short-circuited TiN(111)/Hf0.5Zr0.5O2(001)/TiN(111) capacitor with a polar Pca2_1 film and Ti-terminated electrodes, 8 cation planes thick, ordered alloy, rock-salt TiN strained to fit the film, abrupt single-domain model, polarization counted from cubic fluorite, with 1/6 O removed for each outermost cation at its top interface by LDA on r²SCAN+rVV10 geometries (remark: not checked against measurements) => energy of the up-polarized state relative to the down-polarized state 0.15 J m⁻²
parallel-plate capacitor of wurtzite-type Al0.67Sc0.33N(0001) with both Al(111) plates grounded, 8 cation planes thick, ordered alloy with zigzag chains of the rarer cation, fcc Al strained to fit the film, abrupt single-domain model, with 1 N added for each outermost cation at its top interface by LDA on r²SCAN+rVV10 geometries (remark: not checked against measurements; an electrode reconstructed) => energy of the up-polarized state relative to the down-polarized state 0.69 J m⁻²
a shorted capacitor of tetragonal (P4mm) BaTiO3 (001) between SrO-ended SrRuO3(001) electrodes, 17 cation planes thick, ending in TiO2, cubic perovskite SrRuO3 strained to fit the film, abrupt single-domain model, with Hf in place of all the outermost cations at its top interface by LDA on r²SCAN+rVV10 geometries (remark: not checked against measurements) => energy of the up-polarized state relative to the down-polarized state 0.03 J m⁻²